{"compound": "HfSiO4", "space_group": "I41/amd", "system": "La on Hf's site next to Y on Hf's site, charge 0, spin 1, about C1 symmetry, nucleus: O with 1 Si at 1.62 Å, 1 Hf at 2.15 Å and 1 Y at 2.60 Å, 6.67 Å from the atom with the most spin", "method": "hybrid DFT (HSE06)", "remark": "the defect's images may have set the spin's place", "smallest-magnitude principal value of the ¹⁷O hyperfine tensor [MHz]": 21.3, "intermediate-magnitude principal value of the ¹⁷O hyperfine tensor [MHz]": 21.9, "largest-magnitude principal value of the ¹⁷O hyperfine tensor [MHz]": -92.1, "core-polarization contribution to the ¹⁷O isotropic hyperfine coupling constant [MHz]": 32.1}
{"compound": "MgO", "space_group": "Fm-3m", "system": "Sc on Mg's site, charge 0, spin 1/2, about D4h symmetry, nucleus: O with 5 Mg at 2.08 to 2.13 Å and 1 Sc at 2.14 Å, 2.14 Å from the atom with the most spin, mean of 2 alike", "method": "hybrid DFT (HSE06)", "smallest-magnitude principal value of the ¹⁷O hyperfine tensor [MHz]": 0.64, "intermediate-magnitude principal value of the ¹⁷O hyperfine tensor [MHz]": 2.15, "largest-magnitude principal value of the ¹⁷O hyperfine tensor [MHz]": 2.15, "core-polarization contribution to the ¹⁷O isotropic hyperfine coupling constant [MHz]": -0.92}
{"compound": "ZnO", "system": "(N_O + Ag_Zn) complex, charge +3, spin 1/2, about Cs symmetry, nucleus: O with 1 N at 1.23 Å, 1.23 Å from the atom with the most spin", "method": "hybrid DFT (HSE06)", "smallest-magnitude principal value of the ¹⁷O hyperfine tensor [MHz]": -17.6, "intermediate-magnitude principal value of the ¹⁷O hyperfine tensor [MHz]": 34.8, "largest-magnitude principal value of the ¹⁷O hyperfine tensor [MHz]": -116, "core-polarization contribution to the ¹⁷O isotropic hyperfine coupling constant [MHz]": 54.2}
{"compound": "sapphire (Al2O3)", "system": "Sc_Al defect, charge +1, spin 1/2, about C1 symmetry, nucleus: O with 4 Al at 1.89 to 2.07 Å, 2.39 Å from the atom with the most spin", "method": "hybrid DFT (HSE06)", "smallest-magnitude principal value of the ¹⁷O hyperfine tensor [MHz]": 12.0, "intermediate-magnitude principal value of the ¹⁷O hyperfine tensor [MHz]": 12.1, "largest-magnitude principal value of the ¹⁷O hyperfine tensor [MHz]": -123, "core-polarization contribution to the ¹⁷O isotropic hyperfine coupling constant [MHz]": 37.7}
{"compound": "monoclinic Ga2O3", "system": "Be_Ga defect, charge +1, spin 1, on the Ga site with 4 O at a mean 1.84 Å, about C1 symmetry, nucleus: O with 3 Ga at 1.87 to 1.99 Å, 4.65 Å from the atom with the most spin", "method": "hybrid DFT (HSE06)", "remark": "a lower, rearranged state exists", "smallest-magnitude principal value of the ¹⁷O hyperfine tensor [MHz]": -5.53, "intermediate-magnitude principal value of the ¹⁷O hyperfine tensor [MHz]": -5.59, "largest-magnitude principal value of the ¹⁷O hyperfine tensor [MHz]": -59.6, "core-polarization contribution to the ¹⁷O isotropic hyperfine coupling constant [MHz]": 15.3}
{"compound": "HfO2", "space_group": "#29", "system": "Ta_Hf defect, charge -2, spin 1/2, about C1 symmetry, nucleus: O with 3 Hf at 2.05 to 2.49 Å and 1 Ta at 2.10 Å, 2.1 Å from the atom with the most spin", "method": "hybrid DFT (HSE06)", "remark": "this charge is never the stable one; the electron may be partly the host's own", "smallest-magnitude principal value of the ¹⁷O hyperfine tensor [MHz]": 3.82, "intermediate-magnitude principal value of the ¹⁷O hyperfine tensor [MHz]": 6.15, "largest-magnitude principal value of the ¹⁷O hyperfine tensor [MHz]": -9.27, "core-polarization contribution to the ¹⁷O isotropic hyperfine coupling constant [MHz]": 2.21}
{"compound": "hexagonal GeO2", "system": "Al_Ge defect, charge +1, spin 1, about C2 symmetry, nucleus: O with 2 Ge at 1.72 to 1.76 Å, 2.74 Å from the atom with the most spin, mean of 2 alike", "method": "hybrid DFT (HSE06)", "smallest-magnitude principal value of the ¹⁷O hyperfine tensor [MHz]": 1.60, "intermediate-magnitude principal value of the ¹⁷O hyperfine tensor [MHz]": 1.79, "largest-magnitude principal value of the ¹⁷O hyperfine tensor [MHz]": -9.97, "core-polarization contribution to the ¹⁷O isotropic hyperfine coupling constant [MHz]": 3.06}
{"compound": "α-quartz SiO2", "space_group": "#154", "system": "(Hf_Si + Hf_Si) complex, charge -1, spin 1/2, about C1 symmetry, nucleus: O with 2 Hf at 1.93 to 1.97 Å, 1.97 Å from the atom with the most spin", "method": "hybrid DFT (HSE06)", "smallest-magnitude principal value of the ¹⁷O hyperfine tensor [MHz]": 1.56, "intermediate-magnitude principal value of the ¹⁷O hyperfine tensor [MHz]": 4.29, "largest-magnitude principal value of the ¹⁷O hyperfine tensor [MHz]": -30.9, "core-polarization contribution to the ¹⁷O isotropic hyperfine coupling constant [MHz]": 6.71}
{"compound": "monoclinic ZrO2", "system": "(Sc_Zr + Sc_Zr) complex, charge -1, spin 1/2, about C1 symmetry, nucleus: O with 3 Zr at 2.05 to 2.20 Å, 2.72 Å from the atom with the most spin", "method": "hybrid DFT (HSE06)", "remark": "this charge is never the stable one", "smallest-magnitude principal value of the ¹⁷O hyperfine tensor [MHz]": -1.75, "intermediate-magnitude principal value of the ¹⁷O hyperfine tensor [MHz]": -2.14, "largest-magnitude principal value of the ¹⁷O hyperfine tensor [MHz]": -26.4, "core-polarization contribution to the ¹⁷O isotropic hyperfine coupling constant [MHz]": 6.77}
{"compound": "hexagonal La2O3", "space_group": "P-3m1", "system": "Hf on La's site next to N on O's site, charge +1, spin 1/2, on the O site with 6 La at a mean 2.73 Å, about C1 symmetry, nucleus: O with 1 Hf at 2.12 Å and 3 La at 2.47 to 2.58 Å, 2.63 Å from the atom with the most spin", "method": "hybrid DFT (HSE06)", "remark": "this charge is never the stable one", "smallest-magnitude principal value of the ¹⁷O hyperfine tensor [MHz]": -9.27, "intermediate-magnitude principal value of the ¹⁷O hyperfine tensor [MHz]": -9.40, "largest-magnitude principal value of the ¹⁷O hyperfine tensor [MHz]": -47.5, "core-polarization contribution to the ¹⁷O isotropic hyperfine coupling constant [MHz]": 10.7}
{"compound": "HfZrO4", "space_group": "Pc", "system": "Sc on Hf's site next to Si on Hf's site, polar orthorhombic phase, Hf and Zr in alternate (001) planes, charge 0, spin 1/2, about C1 symmetry, nucleus: O with 1 Si at 1.76 Å, 1 Zr at 2.50 Å and 1 Sc at 2.80 Å, with the most spin", "method": "hybrid DFT (HSE06)", "remark": "a lower, rearranged state exists", "smallest-magnitude principal value of the ¹⁷O hyperfine tensor [MHz]": 64.1, "intermediate-magnitude principal value of the ¹⁷O hyperfine tensor [MHz]": 64.7, "largest-magnitude principal value of the ¹⁷O hyperfine tensor [MHz]": -278, "core-polarization contribution to the ¹⁷O isotropic hyperfine coupling constant [MHz]": 97.9}
{"compound": "rutile TiO2", "space_group": "#136", "system": "Pd_Ti defect, charge +1, spin 1/2, about C1 symmetry, nucleus: O with 2 Ti at 1.93 to 1.97 Å and 1 Pd at 1.96 Å, 3.89 Å from the atom with the most spin", "method": "hybrid DFT (HSE06)", "remark": "a lower, rearranged state exists", "smallest-magnitude principal value of the ¹⁷O hyperfine tensor [MHz]": 3.25, "intermediate-magnitude principal value of the ¹⁷O hyperfine tensor [MHz]": -6.35, "largest-magnitude principal value of the ¹⁷O hyperfine tensor [MHz]": 10.9, "core-polarization contribution to the ¹⁷O isotropic hyperfine coupling constant [MHz]": 0.36}
{"compound": "cubic Y2O3", "space_group": "Ia-3", "system": "Ge on Y's site next to Zr on Y's site, charge +1, spin 1/2, on the Y site with 6 O at a mean 2.28 Å and the Y site with 6 O at a mean 2.28 Å, about C1 symmetry, nucleus: O with 1 Zr at 2.00 Å and 2 Y at 2.21 to 2.30 Å, 3.04 Å from the atom with the most spin", "method": "hybrid DFT (HSE06)", "remark": "this charge is never the stable one", "smallest-magnitude principal value of the ¹⁷O hyperfine tensor [MHz]": -23.8, "intermediate-magnitude principal value of the ¹⁷O hyperfine tensor [MHz]": -24.0, "largest-magnitude principal value of the ¹⁷O hyperfine tensor [MHz]": -41.4, "core-polarization contribution to the ¹⁷O isotropic hyperfine coupling constant [MHz]": 4.34}
{"compound": "zircon (ZrSiO4)", "system": "(Y_Zr + N_O) complex, charge 0, spin 1, about Cs symmetry, nucleus: O with 1 Si at 1.58 Å, 1 Zr at 2.16 Å and 1 Y at 2.38 Å, 2.61 Å from the atom with the most spin", "method": "hybrid DFT (HSE06)", "smallest-magnitude principal value of the ¹⁷O hyperfine tensor [MHz]": 1.25, "intermediate-magnitude principal value of the ¹⁷O hyperfine tensor [MHz]": -1.50, "largest-magnitude principal value of the ¹⁷O hyperfine tensor [MHz]": -8.76, "core-polarization contribution to the ¹⁷O isotropic hyperfine coupling constant [MHz]": 3.21}
{"compound": "sinoite (Si2N2O)", "system": "(N_O + B_Si) complex, charge -1, spin 1/2, about C1 symmetry, nucleus: O with 2 Si at 1.61 to 1.63 Å, 5.01 Å from the atom with the most spin", "method": "hybrid DFT (HSE06)", "smallest-magnitude principal value of the ¹⁷O hyperfine tensor [MHz]": -2.54, "intermediate-magnitude principal value of the ¹⁷O hyperfine tensor [MHz]": -2.60, "largest-magnitude principal value of the ¹⁷O hyperfine tensor [MHz]": -3.78, "core-polarization contribution to the ¹⁷O isotropic hyperfine coupling constant [MHz]": 0.21}
{"compound": "cubic In2O3", "system": "Se_O defect, charge +1, spin 1/2, about C1 symmetry, nucleus: O with 4 In at 2.13 to 2.27 Å, 3.19 Å from the atom with the most spin", "method": "hybrid DFT (HSE06)", "remark": "this charge is never the stable one", "smallest-magnitude principal value of the ¹⁷O hyperfine tensor [MHz]": -14.5, "intermediate-magnitude principal value of the ¹⁷O hyperfine tensor [MHz]": -15.0, "largest-magnitude principal value of the ¹⁷O hyperfine tensor [MHz]": -41.3, "core-polarization contribution to the ¹⁷O isotropic hyperfine coupling constant [MHz]": 7.24}